First-principles data

formula  symmetry  system  functional  remark  formation energy [eV per atom]
HfTa₂Te₆  C2/m  two-dimensional crystal, 1 layer  r2SCAN  doubtful: it includes the strain energy of another functional's geometry  -0.55
Sc₂HfB₆  P6/mmm  -  MACE-MPA-0 (machine-learned potential)  -  -0.94
MgZn₂Hg₂Se₂Te₃  P1  -  PBEsol+D3  doubtful: it includes the strain energy of another functional's geometry  -0.38
Cd6MgMnS4Se4  P2/m  -  vdW-DF2  -  -0.63
In6GaAsP2Sb4  Cm  -  PET-MAD-S 1.6+D3(BJ) (machine-learned potential)  -  -0.23
La6ZnBi2  P-62m  -  r²SCAN+D3(BJ)  -  -0.64
MgAg₂SiTeS₃  Cm  -  PBEsol  -  -0.52
Ag₂SiTe₃  Cmc2₁  -  HSE06  -  -0.17
IrNi6Cu5  Immm  -  r2SCAN  doubtful  0.07
Mg₃Y₃PtSi₂  P-62m  -  LDA  doubtful: it includes the strain energy of another functional's geometry  -0.80
Cs₂PbCd₂Se₄  C2/m  -  HSE06  -  -0.94
Ta₂Mo₃S₁₀  Cm  two-dimensional crystal, 1 layer  rVV10  -  -0.95
Lu₄Al₃GaC₄  Cm  -  r2SCAN  -  -0.59
VCr₃Rh₂₀  Fmm2  -  PBEsol  -  -0.12
Ti₃Pd₂PtGe₂Si  Amm2  -  LDA  doubtful: it includes the strain energy of another functional's geometry  -0.83
In₃Al₂SbAs₄  Cm  -  PBEsol  -  -0.23